Formula	System	Functional	Remark	Result
reaction Zn(Me-amd)* → Zn* + Me-amd* on Ru(0001)	Me-amd: N,N'-dimethylacetamidinate	harmonic transition-state theory on RPBE//rev-vdW-DF2	-	log10 of the rate constant of the forward reaction in s⁻¹ at 200 °C 12.3; log10 of the rate constant of the forward reaction in s⁻¹ at 300 °C 12.3; log10 of the rate constant of the forward reaction in s⁻¹ at 400 °C 12.3; 300 °C reverse rate constant per site at unit coverages, log10(k/s⁻¹) 8.5
elementary step CH₂CCHC(CH₂)O* + O* → CH₂C(O)CHCCH* + OH* on Mo(110)	-	harmonic transition-state theory on rev-vdW-DF2	this method missed its lab check on barriers; a lower minimum lies just before the saddle	log10(kf/s⁻¹) at 200 °C, per site at unit coverages 1.6; log10(kf/s⁻¹) at 300 °C, per site at unit coverages 3.6; log10(kf/s⁻¹) at 400 °C, per site at unit coverages 5.0